Computed values

- HfMoP [P-62m], (10-10) surface, 12.0 Å film: PET-MAD-S 1.6 (machine-learned potential) γ<sub>surf</sub> 2.4 J/m2
- AlNaSi(100) surface [P4/nmm], slab thickness = 4.1 Å: MACE-MPA-0 (machine-learned potential) γ<sub>surf</sub> 0.7 J/m2
- NiCoSi<sub>2</sub>(100) surface [Pmn2<sub>1</sub>], slab thickness = 9.4 Å: LDA (remark: doubtful: it includes the strain energy of another functional's geometry) γ<sub>surf</sub> 2.6 J/m2
- CuCo(11-20) surface [P-6m2], slab thickness = 8.6 Å: PW91 (remark: doubtful: it includes the strain energy of another functional's geometry) γ<sub>surf</sub> 1.9 J/m2
- AuAgAl [R3m], (11-20) surface, 4.4 Å film: PBE (remark: doubtful: it includes the strain energy of another functional's geometry) γ<sub>surf</sub> 0.9 J/m2
- chalcopyrite Ga<sub>2</sub>PAs(110) surface, slab thickness = 13.7 Å: r²SCAN (remark: doubtful: it includes the strain energy of another functional's geometry) γ<sub>surf</sub> 0.8 J/m2
- GaIn<sub>2</sub>P<sub>2</sub>As(010) surface [Imm2], slab thickness = 18.4 Å: LDA (remark: doubtful: it includes the strain energy of another functional's geometry) γ<sub>surf</sub> 0.8 J/m2
- Al<sub>4</sub>P<sub>2</sub>AsSb(010) surface [Cm], slab thickness = 10.1 Å: r²SCAN+rVV10 (remark: doubtful: it includes the strain energy of another functional's geometry) γ<sub>surf</sub> 0.9 J/m2